Formula  Space group  Theory  Result
monoclinic Sc7Ni3P3S5  Pm, #6  DFT (r2SCAN)  density 3.98 g/cm³; energy above competing phases 18 meV/atom; cohesive energy 5.44 eV/atom; states at Fermi level 0.34 per eV per atom
orthorhombic ThSe2  Pnma, #62  hybrid DFT (HSE06)  theoretical least direct gap 1.23 eV